compound, space group, theory, intraband plasma frequency [eV], rms Fermi velocity ⟨v_F²⟩^(1/2) [×10⁵ m/s], ρλ [×10⁻¹⁶ Ω m²], minimum plasma frequency [eV], Drude plasma energy (maximum over directions) [eV], ρλ product along the best axis [×10⁻¹⁶ Ω m²]
Fe₃Pt₂, I4/mmm, DFT-r2SCAN, 6.04, 6.14, 11.0, 5.44, 6.31, 9.11